{"formula": "GaCuMn", "sg": "#187", "case": "(11-20) facet, 6.1 Å slab", "xc": "AM05", "near-Fermi-level density of states (DOS, window half-width ≈ 0.2 eV) [states/eV per atom]": 0.662, "spin polarisation in the vicinity of the Fermi level [%]": -39.06, "max. atomic spin moment ms [μB]": 3.363}
{"formula": "ZnCd4S4Se", "sg": "#44", "case": "Cd-site In (InCd) (site 4 of 4), 1 out of 12", "xc": "PET-OMAD-S+D3(BJ) (machine-learned potential)", "substitution energy [eV]": 0.46}